Simulation summary

Formula & System & Theory & Remark & Result \\
\hline
reaction MoO2(acac)2* → MoO2(CH3C(O)CC(CH3)O)(acac)* + H* on Mo(110) & acac: acetylacetonate & r²SCAN+rVV10//rev-vdW-DF2 & this method puts whole depositions too far uphill; close to its periodic image, so may depend on the cell's size & ΔE_rxn (species adsorbed separately) -1.36 eV \\
CH2C(O)CHCHCHCH* + O* → CH2C(O)CHCCHCH* + OH* on Rh(111) & - & r²SCAN+rVV10//rev-vdW-DF2 & not checked against measurements; the slab's lower magnetic state isn't used & ΔE_rxn (species adsorbed separately) 0.10 eV \\
RuCl2(CO)3* + SiCl3* → RuCl(CO)3* + SiCl4* on Ru/Si-terminated RuSi(110) (CsCl-type) & - & r²SCAN+rVV10//rev-vdW-DF2 & this method puts whole depositions too far uphill & ΔE_rxn (species adsorbed separately) 0.84 eV \\
a-SiO2 with a surface OH coverage of 4.1 per nm² & reaction O-H* + MoO2Cl2 → O-MoO2Cl* + HCl at a full inhibitor layer of butanoic acid (bound by nPrCOOH + OH* → C4H7O2* + H2O; 3.4 per nm²), supercell area of 1.45 nm² & r²SCAN+rVV10 & not checked against measurements; one patch of a glass that a learned potential made; the separated products may be too high; the slab has a lower form & ΔE, separated reactants → separated products 0.69 eV \\
CHCHCHC_ads → CCHCHC_ads + H_ads on aluminum-terminated theta-phase CuAl2(001) & - & RPBE//rev-vdW-DF2 & not checked against measurements & ΔE_rxn (species adsorbed separately) 0.46 eV \\
Ti(CH2)Cl3(a) → TiCl3(a) + CH2(a) at the Al-terminated Al3Ti(110) surface & - & optB88-vdW//rev-vdW-DF2 & this method puts whole depositions too far uphill & ΔE_rxn (species adsorbed separately) 0.07 eV \\
elementary step CH2NH* → CH2N* + H* on the Si-terminated (011) surface of IrSi (axes b < a < c) & - & rev-vdW-DF2 & not checked against measurements & ΔE_rxn (species adsorbed separately) 0.45 eV \\
the reaction SiClF3* → SiClF2* + F* on Co/Si-terminated CoSi(100) & - & rev-vdW-DF2 & not checked against measurements & ΔE_rxn (species adsorbed separately) -0.68 eV \\
TiO2 glass & reaction Ti-O + H2O → Ti-OH + H-O of one molecule with one Ti-O bond, one bond selected for low ETS, r = 1.88 Å, CN(attacked Ti) = 5 O, CN(leaving O) = 3 Ti, θ(Ti–O–Ti) = 101° and 127° relative to the bond & rev-vdW-DF2 on r²SCAN+rVV10 geometries & the same calculation in r2SCAN+rVV10 missed its lab check on reaction energies; a learned potential made the glass; other bonds change too; the search is unsure in glasses with a metal; the attacked bond doesn't fully break & reaction energy relative to the gas-phase molecule and the pristine glass (negative = exothermic) -0.38 eV \\
Al2SiO5 glass & reaction Al-O + HF → Al-F + H-O of one molecule with one Al-O bond, for a single site chosen for its low-energy transition state, bond length 1.72 Å, the Al under attack bound to 4 O and the departing O to 1 Si and 1 Al at 156° to that bond & PBE0-D3(BJ) on r²SCAN+rVV10 geometries & the same calculation in r2SCAN+rVV10 missed its lab check on reaction energies; a learned potential made the glass; other bonds change too; the search is unsure in glasses with a metal; the molecule splits at another bond first; the attacked bond doesn't fully break & reaction energy relative to the gas-phase molecule and the pristine glass (negative = exothermic) -1.34 eV \\
reaction CNH* → CN* + H* on Si-terminated ZrSi2(021) (axes c < a < b) & - & rev-vdW-DF2 & not checked against measurements & ΔE_rxn (species adsorbed separately) -0.47 eV \\
elementary step CH3CO* + * → CH3* + CO* on W(110) & - & optB88-vdW//rev-vdW-DF2 & not checked against measurements & ΔE_rxn (species adsorbed separately) 0.16 eV \\
a-Al2O3 with a surface OH coverage of 7.2 per nm² & reaction O-H* + WOCl4 → O-WOCl3* + HCl, supercell area of 1.11 nm² & HSE06-D3(BJ)//r²SCAN+rVV10 & not checked against measurements; one patch of a glass that a learned potential made; other bonds change too; the slab has a lower form & reaction energy from the separated reactants to the adsorbed products -1.97 eV; ΔE, separated reactants → separated products -1.44 eV; desorption energy of the gaseous by-product 0.53 eV \\
Cl atom transfer from adsorbed Si2Cl6 to the Si-terminated NbSi2(10-12) surface, leaving SiCl2SiCl3* & - & rev-vdW-DF2 & not checked against measurements & ΔE_rxn (species adsorbed separately) -1.35 eV \\
SiCl3N(CH3)2* → N(CH3)2* + SiCl3* reaction on silicon-terminated PtSi(011) (axes b < a < c) & - & r²SCAN+rVV10//rev-vdW-DF2 & not checked against measurements & ΔE_rxn (species adsorbed separately) -1.13 eV \\
the reaction SiClN(CH3)2* → N(CH3)2* + SiCl* on Si-terminated tetragonal WSi2(112) & - & optB88-vdW//rev-vdW-DF2 & not checked against measurements & ΔE_rxn (species adsorbed separately) -0.04 eV \\
the reaction CCHCCHC* → CCHC* + CHC* on Ni(111) & - & r²SCAN+rVV10//rev-vdW-DF2 & not checked against measurements & ΔE_rxn (species adsorbed separately) 0.52 eV \\
bare (100)-oriented MgO substrate & etch step SF4(g) → F (on 1 Mg) + SF3 (on 2 Mg and 1 O) (SF4 breaking its S-F bond), in-plane cell area of 1.41 nm² & r²SCAN+rVV10 & not checked against measurements & reaction energy from separated reactants to product -0.98 eV \\
surface dissociation step CH3NH2* + * → CH2NH2* + H* on Al/Rh-terminated RhAl(110) & - & RPBE//rev-vdW-DF2 & not checked against measurements & ΔE_rxn (species adsorbed separately) 0.40 eV \\
reaction HiPr-amd* → iPr-amd* + H* on Ni-terminated δ-Ni2Si(100) (axes b < a < c) & HiPr-amd: N,N'-diisopropylacetamidine, iPr-amd: N,N'-diisopropylacetamidinate & optB88-vdW//rev-vdW-DF2 & not checked against measurements & ΔE_rxn (species adsorbed separately) 0.00 eV \\
bare (100) face of TiN & reaction [Cl]* + Ru(EtCp)2 → EtCp* + [Cl]Ru(EtCp) (Ru(EtCp)2 = bis(ethylcyclopentadienyl)ruthenium) at a full inhibitor layer of chlorotrimethylsilane (bound by SiMe3Cl → SiC3H9* + Cl*; 2.2 per nm²), supercell area of 1.78 nm² & optB88-vdW//r²SCAN+rVV10 & not checked against measurements; the reference layer relaxed to a lower form & ΔE, separated reactants → separated products 3.69 eV \\
Si(100)-(2×1) passivated with one H per dimer atom (two per dimer) & etch step (*Si)SiI3 + I(g) → *Si• + SiI4(g) (I• breaking the last Si-Si back bond; once the site has reacted with 2 HI), cell area 1.18 nm² & HSE06-D3(BJ)//r²SCAN+rVV10 with a ωB97M-V cluster correction & not checked against measurements; its electronic state is in doubt; other bonds change too; without the halogen atom's spin-orbit coupling & reaction energy from the separated reactants to the adsorbed products, before desorption -1.15 eV \\
Si0.5Ge0.5(100)-(2×1) with its dimer atoms each bearing one Cl & etch step (*Ge)(*Si)SiCl2 + Cl2(g) → (*Si)SiCl3 + *GeCl (Cl2 breaking the Si-Ge back bond; once the site has reacted with 1 Cl2), cell area 1.22 nm² & rev-vdW-DF2//r²SCAN+rVV10 & not checked against measurements; includes the strain of a crowded layer; one random arrangement of the alloy; other bonds change too & ΔE_rxn (separated reactants → product, most favourable site found) -1.96 eV \\
clean Cu(111) surface & reaction Mo(CO)6 → Mo(CO)5* + CO*, supercell area of 0.88 nm² & RPBE//r²SCAN+rVV10 & not checked against measurements & reaction energy from the separated reactants to the adsorbed products 0.74 eV \\